DFT results

DFT-r2SCAN gives the (10-12) facet of CaBe$_3$O$_4$ (P-62c) (remark: perhaps lowered by a distortion) a surface energy of 1.04 J/m^2.
r2SCAN+U gives Sr$_2$FeTiO$_6$ (R-3m) a calculated band gap E$_g$ of 0.00 eV.
RPBE predicts that the (001) facet of Co$_2$Ni$_3$P$_3$ (I4/mmm) (slab: large) has an energy of hydrogen adsorption with the revised Perdew–Burke–Ernzerhof (RPBE) functional of -0.17 eV, an energy of sulfur adsorption with the revised Perdew–Burke–Ernzerhof (RPBE) functional of -0.08 eV and a DFT-RPBE ΔΔE_ads(H − S) of -0.08 eV.
DFT-r2SCAN gives GaTiO$_3$ (C2/m) a crystal density of 4.96 g/cm³, an energy relative to competing phases of 117 meV/atom and a cohesive energy (E$_{coh}$) of 5.80 eV per atom.
r2SCAN+rVV10 gives BiGa(BO$_3$)$_2$ (C2) a formation energy per atom of -2.18 eV per atom.
HSEsol predicts that Cs$_{14}$Ag$_7$Bi$_6$AuCl$_{42}$ (P-1) has a magnetic moment per atom of 0.00 Bohr magnetons per atom.
r2SCAN+D4 predicts that TaSe$_2$ (Ama2) has an interlayer slip barrier per unit area of 0.15 meV/Å² and an energy barrier for interlayer sliding at the more resistant gap if two exist of 0.15 meV/Å².
DFT-r2SCAN gives Sr$_3$MoO$_6$ (R-3) a crystal density of 4.74 g/cm³, an energy relative to competing phases of 27 meV/atom and a cohesive energy (E$_{coh}$) of 5.65 eV per atom.